{"formula": "ilmenite-type MgGeO3", "sg": "R-3", "case": "-0.5% uniaxial strain along [1-100]", "xc": "PBEsol", "remark": "doubtful", "orientationally averaged effective hole mass (harmonic average) [m_e]": 1.835}
{"formula": "LiAgIn2Se4", "sg": "I-4, No. 82", "case": "+1% biaxial strain parallel to (100)", "xc": "GLLB-SC", "orientationally averaged effective hole mass (harmonic average) [m_e]": 0.456}
{"formula": "RbAu2PSe4", "sg": "I222", "xc": "MVS", "orientationally averaged effective hole mass (harmonic average) [m_e]": 0.648}
{"formula": "As2TeSeBr2", "sg": "Pm, No. 6", "xc": "rVV10", "orientationally averaged effective hole mass (harmonic average) [m_e]": 0.933, "G_H [GPa]": 12.74, "modulus of elasticity (Hill average) [GPa]": 32.94, "Hill-averaged Poisson ratio": 0.293}
{"formula": "Pb2Cd2S3Se", "sg": "Pmm2", "xc": "r2SCAN", "orientationally averaged effective hole mass (harmonic average) [m_e]": 0.782, "median photon energy of the optical transitions [eV]": 4.817}
{"formula": "C4H9NO4Se", "sg": "Pc, No. 7", "xc": "r²SCAN+D3(BJ)", "orientationally averaged effective hole mass (harmonic average) [m_e]": 2.260}
{"formula": "HfSn4Se10", "sg": "P-3m1, No. 164", "case": "-0.75% biaxial strain parallel to (0001)", "xc": "r²SCAN+D3(BJ)", "orientationally averaged effective hole mass (harmonic average) [m_e]": 0.311, "strain energy [meV per atom]": 1.333, "average in-plane normal stress (+ tensile, − compressive) [GPa]": -1.058}
{"formula": "Ba3Al2O6", "sg": "I4/mmm", "xc": "r2SCAN", "orientationally averaged effective hole mass (harmonic average) [m_e]": 1.151, "median photon energy of the optical transitions [eV]": 10.05}
{"formula": "Cs2HI", "sg": "P4/mbm, No. 127", "case": "+0.5% biaxial strain parallel to (001)", "xc": "r2SCAN", "orientationally averaged effective hole mass (harmonic average) [m_e]": 3.247, "strain energy [meV per atom]": 0.100, "average in-plane normal stress (+ tensile, − compressive) [GPa]": 0.110}
{"formula": "alpha-TeO2", "sg": "P41212", "xc": "PBEsol", "remark": "doubtful: two programs disagree under PBEsol", "orientationally averaged effective hole mass (harmonic average) [m_e]": 1.833}
{"formula": "MgMn3Te4", "sg": "P-43m, No. 215", "xc": "r2SCAN", "remark": "not the ground state", "orientationally averaged effective hole mass (harmonic average) [m_e]": 0.294, "maximum atom-resolved spin moment [μ_B]": 4.462}
{"formula": "C14H16Cl2N2O6", "sg": "P-1", "case": "at 8 GPa", "xc": "LDA", "remark": "doubtful", "orientationally averaged effective hole mass (harmonic average) [m_e]": 3.187}
{"formula": "SrCaMgPAs", "sg": "Cmc21, No. 36", "case": "+3.6% biaxial strain parallel to (100)", "xc": "r2SCAN", "orientationally averaged effective hole mass (harmonic average) [m_e]": 0.444, "strain energy [meV per atom]": 17.56, "average in-plane normal stress (+ tensile, − compressive) [GPa]": 2.970}
{"formula": "ordered Sr0.5Ca0.5P2O4", "sg": "Cm, No. 8", "xc": "rev-vdW-DF2", "orientationally averaged effective hole mass (harmonic average) [m_e]": 1.222, "median photon energy of the optical transitions [eV]": 7.527}
{"formula": "ordered Al2Se2Te0.5S0.5", "sg": "Pmm2, No. 25", "case": "-1.5% biaxial strain parallel to (100)", "xc": "r2SCAN", "orientationally averaged effective hole mass (harmonic average) [m_e]": 1.505, "strain energy [meV per atom]": 2.818, "average in-plane normal stress (+ tensile, − compressive) [GPa]": -1.057}
{"formula": "AgZnGaS3", "sg": "Cm, No. 8", "case": "+2% biaxial strain parallel to (001)", "xc": "r2SCAN", "remark": "doubtful", "orientationally averaged effective hole mass (harmonic average) [m_e]": 1.265}